Simulation summary

| Formula | Space group | Functional | Birefringence | Refractive index | experimental value |
|---|---|---|---|---|---|
| tetragonal WO₃ | P4/ncc, tetragonal | r2SCAN+U, of the electrons alone, at long wavelengths | 0.410 | 2.367 | WO3 (P21/c): size of the birefringence = 0.42 (single crystal, 298 K, maximum birefringence, modified Chaulnes method), refractive index = 2.5 (single crystal, 298 K, mean of principal indices, modified Chaulnes method) |